Calculated properties

GeP3Rb5 (100) surface (Pnma), Rb termination above Rb and P, from the bulk band edges; r2SCAN+rVV10; EA 1.5 eV
GdBi2O4Cl (P4/mmm), (102) surface, ending in O over O and Bi, from the bulk band edges; r2SCAN; EA 4.2 eV
C12H8Cl2CoN4S2 (100) surface (P-1), a half layer of H termination above CH (out of C2HS), Cl, a half layer of C, CS, H, C, N, HN, C, C, Co, C, C, HN, N, C, H, H, CS, Cl, 2 C, Cl, H, C, C2HS, 2 C, N, 2 H and CHN, from the bulk band edges; HSE06; EA 3.0 eV
CeHf3O8 (P-1), (102) surface, ending in CeHfO6 over 2 Hf, from the bulk band edges; HSE06; EA 2.9 eV
Ti3Sn2O10 (Cmm2), (110) surface, ending in 5 O over Ti4Sn, from the bulk band edges; HSE06; EA 5.2 eV
Al7Bi4CoO18 (001) surface (P2), Bi (out of BiAl) termination above 2 O, Al (out of BiAl), O, O and CoAlO, from the bulk band edges; HSE06; EA 2.4 eV
normal spinel Ga2MgO4 (110) surface, a half layer of Ga termination above O, from the bulk band edges; r2SCAN; EA 3.0 eV
Sr2Al6O11 (Pnnm), (001) surface, ending in AlO2 (out of AlO4) over Sr4Al2O6, from the bulk band edges; r2SCAN; EA 1.0 eV
Cd2Mn3O8 (110) surface (C2/m), O termination above O and Cd, from the bulk band edges; r2SCAN+U; EA 4.7 eV
LaO6SbSr2 (010) surface (P2_1/c), O termination above O and SrO, from the bulk band edges; r2SCAN; EA 1.5 eV
As4Ca3 (130) surface (Fdd2), a half layer of As termination above 2 Ca (out of 3 Ca) and 2 As, from the bulk band edges; HSE06; EA 3.2 eV
LiO2Pr (001) surface (P2_1/c), O termination above LiPrO, from the bulk band edges; HSE06 (remark: 4f levels left out); EA 1.4 eV
C12H8Hg2I4N6 (P-1), (111) surface, ending in 2 H over H, C2N2 (out of C2N2I) and CN, from the bulk band edges; r2SCAN+rVV10; EA 4.6 eV
AlCdSbSe (11-20) surface (R3m), AlCdSbSe termination above AlCdSbSe, from the bulk band edges; r2SCAN+rVV10; EA 4.3 eV
Nb6O16Sr (010) surface (Amm2), Nb2O2 termination above O, from the bulk band edges; HSE06; EA 3.9 eV
Cd(H2PO3)2·H2O (010) surface (P-1), H termination above O, from the bulk band edges; r2SCAN+rVV10; EA 2.1 eV